Simulation summary

r²SCAN+rVV10 run on La2O [P4/mmm, #123] finished: cell volume per atom = 23 Å^3/atom